formula; space group; system; method; remark; result
Si(110):H (1 H per topmost Si); -; ordered monolayer of the alkene C20H40 (Si-H* + R-CH=CH2 → Si-CH2CH2R*, R = octadecyl), grafting density 3.19 molecules/nm², 2 per simulation cell; rev-vdW-DF2; not checked against measurements; "reaction energy per molecule relative to the uncoated surface and gas-phase molecules (negative = favorable) -2.84 eV; area-normalised energy of reaction between the uncoated substrate and the vapour (negative when exothermic) -9.0 eV/nm²"
Ga dangling bond back-bonded to three N atoms near the Si3N4/GaN(1-100) interface; -; 0.6 Å deep in GaN, measured from interface 1; HSE; "one site in one model; this method missed its lab check"; isotropic 69Ga hyperfine splitting constant of the atom bearing the most spin density, in the 0 charge state 3910.0 MHz
HfO2; Pca21; Cr interstitial (Cr_i), in the lowest-energy configuration along its migration path; GGA-PBEsol; not checked against measurements; relaxation volume ΔV_rel of the 0 charge state 10.5 Å3
4H-SiC; -; Sc–Be defect pair (Sc_Si–Be_Si), 4H polytype, charge -2, spin 1/2, on the hexagonal site of Si and the quasi-cubic site of Si, about Cs symmetry, nucleus: C with 4 Si at 1.86 to 1.91 Å, 2.81 Å from the atom with the most spin, mean of 2 alike; HSE; -; "¹³C Fermi contact term a 17.5 MHz; ¹³C anisotropic hyperfine parameter b (A∥ = a + 2b) 4.92 MHz; atomic spin population (Voronoi partitioning) 0.044 electrons; atomic s spin population ρ_s (PAW sphere) 0.003 electrons; site-projected net spin of p character (PAW sphere) 0.025 electrons"